{"formula": "two-atom system of uncharged F and Tc in free space", "case": "lowest electronic state found, relative to the separate atoms", "xc": "scalar-relativistic ωB97M-V", "remark": "not checked against measurements", "energy relative to the separated atoms at R = 0.5 Å [eV]": 779.1, "energy relative to the separated atoms at R = 0.6 Å [eV]": 424.2, "energy relative to the separated atoms at R = 0.7 Å [eV]": 231.6, "energy relative to the separated atoms at R = 0.8 Å [eV]": 130.3, "energy relative to the separated atoms at R = 0.9 Å [eV]": 75.54, "energy relative to the separated atoms at R = 1 Å [eV]": 44.38}
{"formula": "two-atom system of uncharged K and Ag in free space", "case": "lowest electronic state found, relative to the separate atoms", "xc": "scalar-relativistic ωB97M-V", "remark": "not checked against measurements", "energy relative to the separated atoms at R = 0.6 Å [eV]": 926.9, "energy relative to the separated atoms at R = 0.7 Å [eV]": 543.6, "energy relative to the separated atoms at R = 0.8 Å [eV]": 320.7, "energy relative to the separated atoms at R = 0.9 Å [eV]": 196.5, "energy relative to the separated atoms at R = 1 Å [eV]": 125.3, "energy relative to the separated atoms at R = 1.1 Å [eV]": 82.11}
{"formula": "two-atom system of uncharged K and Ga in free space", "case": "lowest electronic state found, relative to the separate atoms", "xc": "scalar-relativistic r2SCAN", "remark": "not checked against measurements", "energy relative to the separated atoms at R = 0.2 Å [eV]": 10943.8, "energy relative to the separated atoms at R = 0.25 Å [eV]": 6694.7, "energy relative to the separated atoms at R = 0.3 Å [eV]": 4316.1, "energy relative to the separated atoms at R = 0.35 Å [eV]": 2932.5, "energy relative to the separated atoms at R = 0.4 Å [eV]": 2088.4, "energy relative to the separated atoms at R = 0.45 Å [eV]": 1536.3}
{"formula": "two-atom system of uncharged Br and Bi in free space", "case": "lowest electronic state found, relative to the separate atoms", "xc": "scalar-relativistic MP2", "remark": "not checked against measurements; lacks spin-orbit coupling, which matters here", "energy relative to the separated atoms at R = 1.1 Å [eV]": 171.5, "energy relative to the separated atoms at R = 1.2 Å [eV]": 113.6, "energy relative to the separated atoms at R = 1.3 Å [eV]": 76.14, "energy relative to the separated atoms at R = 1.4 Å [eV]": 51.10, "energy relative to the separated atoms at R = 1.5 Å [eV]": 33.98, "energy relative to the separated atoms at R = 1.6 Å [eV]": 22.15}
{"formula": "two-atom system of uncharged Mg and W in free space", "case": "lowest electronic state found, relative to the separate atoms", "xc": "scalar-relativistic CCSD(T)", "remark": "not checked against measurements", "energy relative to the separated atoms at R = 0.6 Å [eV]": 699.6, "energy relative to the separated atoms at R = 0.7 Å [eV]": 406.5, "energy relative to the separated atoms at R = 0.8 Å [eV]": 253.2}
{"formula": "two-atom system of uncharged Sr and Cs in free space", "case": "lowest electronic state found, relative to the separate atoms", "xc": "scalar-relativistic Hartree-Fock", "remark": "not checked against measurements", "energy relative to the separated atoms at R = 1.4 Å [eV]": 76.95, "energy relative to the separated atoms at R = 1.5 Å [eV]": 56.98, "energy relative to the separated atoms at R = 1.6 Å [eV]": 42.43, "energy relative to the separated atoms at R = 1.8 Å [eV]": 24.08, "energy relative to the separated atoms at R = 2 Å [eV]": 14.11, "energy relative to the separated atoms at R = 2.2 Å [eV]": 8.642}
{"formula": "two-atom system of uncharged Se and Tl in free space", "case": "lowest electronic state found, relative to the separate atoms", "xc": "scalar-relativistic ωB97M-V", "remark": "not checked against measurements", "energy relative to the separated atoms at R = 0.8 Å [eV]": 613.1, "energy relative to the separated atoms at R = 0.9 Å [eV]": 376.7, "energy relative to the separated atoms at R = 1 Å [eV]": 233.5}
{"formula": "an isolated pair of neutral Al and Te atoms", "case": "lowest electronic state found, relative to the separate atoms", "xc": "scalar-relativistic Hartree-Fock", "remark": "not checked against measurements", "energy relative to the separated atoms at R = 0.5 Å [eV]": 1286.3, "energy relative to the separated atoms at R = 0.6 Å [eV]": 762.4, "energy relative to the separated atoms at R = 0.7 Å [eV]": 473.8, "energy relative to the separated atoms at R = 0.8 Å [eV]": 290.8, "energy relative to the separated atoms at R = 0.9 Å [eV]": 181.4, "energy relative to the separated atoms at R = 1 Å [eV]": 117.1}
{"formula": "two-atom system of uncharged B and Hg in free space", "case": "lowest electronic state found, relative to the separate atoms", "xc": "scalar-relativistic LDA", "remark": "not checked against measurements", "energy relative to the separated atoms at R = 0.5 Å [eV]": 652.2, "energy relative to the separated atoms at R = 0.6 Å [eV]": 375.3, "energy relative to the separated atoms at R = 0.7 Å [eV]": 219.8, "energy relative to the separated atoms at R = 0.8 Å [eV]": 130.4, "energy relative to the separated atoms at R = 0.9 Å [eV]": 79.08, "energy relative to the separated atoms at R = 1 Å [eV]": 48.91}
{"formula": "two-atom system of uncharged Ni and Au in free space", "case": "lowest electronic state found, relative to the separate atoms", "xc": "scalar-relativistic ωB97M-V", "remark": "not checked against measurements", "energy relative to the separated atoms at R = 0.35 Å [eV]": 7799.2, "energy relative to the separated atoms at R = 0.4 Å [eV]": 5296.1, "energy relative to the separated atoms at R = 0.45 Å [eV]": 3726.0, "energy relative to the separated atoms at R = 0.5 Å [eV]": 2684.8, "energy relative to the separated atoms at R = 0.6 Å [eV]": 1422.9, "energy relative to the separated atoms at R = 0.7 Å [eV]": 776.9}
{"formula": "an isolated pair of neutral Ca and Cu atoms", "case": "lowest electronic state found, relative to the separate atoms", "xc": "scalar-relativistic LDA", "remark": "not checked against measurements", "energy relative to the separated atoms at R = 1.1 Å [eV]": 44.05, "energy relative to the separated atoms at R = 1.2 Å [eV]": 27.23, "energy relative to the separated atoms at R = 1.3 Å [eV]": 16.64, "energy relative to the separated atoms at R = 1.4 Å [eV]": 10.08, "energy relative to the separated atoms at R = 1.5 Å [eV]": 5.976, "energy relative to the separated atoms at R = 1.6 Å [eV]": 3.283}
{"formula": "two-atom system of uncharged Rh and Cd in free space", "case": "lowest electronic state found, relative to the separate atoms", "xc": "scalar-relativistic LDA", "remark": "not checked against measurements", "energy relative to the separated atoms at R = 0.8 Å [eV]": 583.5, "energy relative to the separated atoms at R = 0.9 Å [eV]": 356.1, "energy relative to the separated atoms at R = 1 Å [eV]": 226.8, "energy relative to the separated atoms at R = 1.1 Å [eV]": 146.8, "energy relative to the separated atoms at R = 1.2 Å [eV]": 94.97, "energy relative to the separated atoms at R = 1.3 Å [eV]": 61.20}